Calculated properties

At the r²SCAN level, a sheet of WSSe (+1% uniaxial strain along a shortest lattice vector) shows a lattice parameter along the a axis of 3.281 Å, a lattice parameter b of 5.601 Å, a mean NN distance of 2.446 Å, a height difference Δz between the highest and lowest atoms of 3.421 Å, a smallest first-neighbour distance of sulfur of 2.400 Å and a d_max from S to its first coordination shell of 2.414 Å.
According to PBE, S2SeZn3 (C222) (uniaxially strained by +1.2% along [010]) has a lattice parameter along the a axis of 3.826 Å, a lattice parameter b of 6.843 Å, a c-axis length of 8.833 Å, a density ρ of 4.872 g cm⁻³, a mean NN distance of 2.418 Å and a smallest first-neighbour distance of sulfur of 2.397 Å.
At the PBE level, Nb5C2N3 (Immm) (-2.4% biaxial strain in the (001) plane) shows a lattice parameter along the a axis of 3.064 Å, a lattice parameter b of 4.320 Å, a c-axis length of 16.23 Å, a density ρ of 8.203 g cm⁻³, a mean NN distance of 2.164 Å and a smallest first-neighbour distance of nitrogen of 2.160 Å.
Measurements on MgSe (Fm-3m) find a = 5.45 Å (rock-salt, 298 K) and a density of 4.2 g/cm³ (rock salt). At the PBEsol level, NaCl-type magnesium selenide shows a lattice parameter along the a axis of 5.447 Å, a density ρ of 4.244 g cm⁻³, a mean NN distance of 2.724 Å, a smallest first-neighbour distance of selenium of 2.724 Å and a d_max from Se to its first coordination shell of 2.724 Å.
According to PBEsol, AlAuB7Ru3 (Pm) (+2% (001) biaxial strain) has a lattice parameter along the a axis of 4.109 Å, a lattice parameter b of 2.973 Å, a c-axis length of 10.05 Å, a density ρ of 8.184 g cm⁻³, a mean NN distance of 1.987 Å and a smallest first-neighbour distance of boron of 1.763 Å.
At the r²SCAN level, AsGa2N (Cm) (-0.5% (001) biaxial strain) shows a lattice parameter along the a axis of 13.32 Å, a lattice parameter b of 3.572 Å, a c-axis length of 8.612 Å, a density ρ of 5.765 g cm⁻³, a mean NN distance of 2.118 Å and a smallest first-neighbour distance of gallium of 1.939 Å.
At the PBEsol level, a two-dimensional structure of Ge4S2SeTe shows a lattice parameter along the a axis of 3.910 Å, a lattice parameter b of 8.229 Å, a mean NN distance of 2.470 Å and a height difference Δz between the highest and lowest atoms of 2.772 Å.
At the PBE level, MgFeO3 (R-3) (+2% biaxial strain in the (0001) plane) shows a lattice parameter along the a axis of 5.053 Å, a c-axis length of 13.53 Å, a density ρ of 4.268 g cm⁻³, a mean NN distance of 1.935 Å, a smallest first-neighbour distance of iron of 1.907 Å and a d_max from Fe to its first coordination shell of 1.913 Å.